Computed values

A C atom (in C11H20O2; bonded to 4 C; one of 2 alike) of reacted 2,2,6,6-tetramethyl-3,5-heptanedione (enol) (turned into C12H23O2 (with CH3 from the slab, on Si)) on amorphous SiO2 with 4.1 Si-CH3 per nm² (coverage 0.34 per nm²) was studied in PBEsol ΔSCF on r²SCAN+rVV10 geometries (remark: not checked against measurements; one small patch, and a learned potential made the glass; other products may be lower), where its core-level C 1s binding-energy shift (relative to C bonded to 4 C in gaseous Hthd, 1.51, 1.53, 1.54 and 1.54 Å from its heavy neighbours) equals -1.27 eV. Within LAK on r²SCAN geometries, an O atom (bonded to 1 In and 2 Ga; 2.89 Å from the defect) at an O vacancy holding two H (charge 0; as two H on metals; the missing O was bonded to 1 In, 1 Ga and 1 Zn; nearest metals Ga at 1.7 Å, Zn at 1.8 Å, In at 2.7 Å, Zn at 2.8 Å and In at 3.5 Å) in amorphous InGaZnO4 of low density (5.24 g/cm³) (remark: such values missed their lab check; a learned potential made the glass) is found to have an electric quadrupole coupling constant C_Q of the O-17 nucleus of 4.81 MHz. a 6-atom Bi cluster adsorbed on H-passivated Si(100)-2×1, one H bonded to every dimer atom (unreacted with the surface) was studied in rev-vdW-DF2 (remark: the same calculation in r2SCAN+rVV10 missed its lab check; the flat form isn't level), where its energy of the heaped or upright form less the flat-lying form equals -1.79 eV. gaseous BCl2(OSiMe3) (name: dichloro(trimethylsiloxy)borane) was studied in r²SCAN-D4//ωB97X-D3(BJ) (remark: not checked against measurements; the ion is at best metastable; a dipole-bound anion wouldn't show in this basis), where its adiabatic EA equals -0.02 eV. Within DFT (PBEsol), the Σ5 (210)[001] symmetric tilt grain boundary in C11b WSi2 (remark: not checked against measurements) is found to have a separation energy of 3.83 J m⁻². An O atom (neighbours Ga at 1.87 Å (which has 4 O), Ga at 1.87 Å (5 O), Ga at 1.90 Å (5 O)) in amorphous oxide with a metal composition of In:Ga:Zn = 2:2:1 (melt-quench model no. 2, without defects, 1 eV smearing, energy calibration from the experimental ZnO peak position) was studied in r²SCAN with half a core hole (remark: such values missed their lab check; a learned potential made the glass), where its O K-edge onset energy (σ = 0.25 Mb) equals 533.44 eV, its centroid energy of the O K-edge absorption spectrum between 528 and 548 eV equals 539.18 eV and its oxygen K-shell absorption peak energy Ep (only peak) equals 538.4 eV. Within RPBE ΔSCF on r²SCAN+rVV10 geometries, a Ta atom (bonded to 5 Cl, and to 3 Ru of the surface) of intact adsorbed TaCl5 on clean Ru(0001) (coverage 0.99 × 10¹⁴ cm⁻²) (remark: its lab check passed, but had no case like this; its calibration, in a metal, may not carry over; less sure for a transition metal in a compound) is found to have a BE(Ta 4f7/2) relative to the Fermi edge with single-line experimental calibration of 23.86 eV. Si-Si bond cleavage in Si(SiH3)2(OH)-SiH3 (a cluster model of silicon) by HF in aqueous solution (plus 2 explicit H2O, etchant conc. 1 M, proceeding associatively on a path other than the lowest found) was studied in ωB97M-V/C-PCM//B3LYP-D4 (remark: this method missed its lab check), where its Gibbs free energy barrier at 25 °C (largest rise from the reactants or any preceding minimum) equals 119.2 kJ/mol. Within RPBE//r²SCAN+rVV10, the etch step *TiF2 + *O + HF(g) + HF(g) → *TiF2-F + *O-H + HF(g) (HF splitting its H-F bond over TiF2 and O, with a second HF as the proton's relay) on fluorinated rutile TiO2(110), with 5.2 terminal F and 5.2 bridging F per nm² (at a site where one Ti atom starts bonded to O at 1.86, O at 1.90, O at 1.90, O at 2.02, F at 1.97, F at 1.97 Å, 1.15 nm² cell) (remark: not checked against measurements; sensitive to the slab's thickness; the surface is metastable, as it has a lower form) is found to have an Ea from the adsorbed state of 1.73 eV, an energy of the TS referenced to the separated reactants of 1.62 eV and a reverse activation energy from the adsorbed products of 0.47 eV. O2 adsorbed on Ir(111) precovered with 1.2 (MeCp) per nm² (1.61 nm² cell) was studied in r²SCAN+rVV10//rev-vdW-DF2 (remark: the same calculation in rev-vdW-DF2 missed its lab check on clean surfaces; the clean surface's cell may differ in width), where its change in E_ads with respect to the pristine surface (positive = less strongly bound) equals -0.15 eV. Within CCSD(T)//ωB97X-D3(BJ), the gas-phase ion-pair formation e⁻ + AlCl(NMe3) → AlCl⁻ + NMe3⁺ + e⁻ (remark: not checked against measurements) is found to have a thermochemical threshold Eth(0 K) of 8.33 eV. Within LAK, MoYC2 (space group Pnma) (structure optimized with r2SCAN, axes chosen so that c > a > b) is found to have an a-axis ρ₀λ figure of merit in the constant-mean-free-path approximation of 28.6 ×10⁻¹⁶ Ω m², a product of bulk resistivity and electron mean free path for current along b, with constant mean free path of 16.8 ×10⁻¹⁶ Ω m², a ρλ along the c axis at constant λ of 21.1 ×10⁻¹⁶ Ω m² and a ρ0λ from the directionally averaged conductivity in the constant-mean-free-path approximation of 21.1 ×10⁻¹⁶ Ω m². Within DFT (PBEsol), silicon-doped wurtzite ZnO (2.08% of the cation sites) with 2.08% compensating cation vacancies (relaxed lattice parameters and positions (zero stress), one Zn46SiO48 SQS, no configurational averaging) (remark: not checked against measurements) is found to have a longitudinal bulk acoustic wave velocity along the c axis, open circuit of 6.23 km s⁻¹. a single gas-phase pair of neutral Mn and Zr atoms (most stable electronic state found, E = 0 for the dissociated atoms) was studied in scalar-relativistic r²SCAN (remark: not checked against measurements; r2SCAN's free Zr atom has a configuration that isn't the lowest in CCSD(T)), where its interaction energy ΔE_int at 1.5 Å equals 3.451 eV, its interaction energy ΔE_int at 1.6 Å equals 0.999 eV, its interaction energy ΔE_int at 1.8 Å equals -1.117 eV and its interaction energy ΔE_int at 2 Å equals -1.651 eV. Within PBEsol on HSE06 geometries, a Si_{N} center in AlN (charge +2, spin 3/2, about C3v symmetry, nucleus: N with 4 Al at 1.84 to 1.90 Å, 3.39 Å from the atom with the most spin, mean of 3 alike) is found to have an isotropic hyperfine parameter A_iso of ¹⁴N of 1.80 MHz, a ¹⁴N anisotropic hyperfine constant b (A∥ = a + 2b) of 0.85 MHz, a ¹⁴N nuclear quadrupole coupling constant of 0.17 MHz and a Voronoi spin population of the atom of 0.047 electrons. Within DFT (PBEsol), cleavage through a sheet of Ru on Co sites in the (0001) plane of Co (space group P63/mmc) (4.78 Ru per nm² or 1 per 4 primitive cells of the plane, neutral cell, cut between atomic planes 1.98 Å apart) (remark: not checked against measurements) is found to have an ideal work of separation to form two relaxed surfaces of 5.04 J m⁻².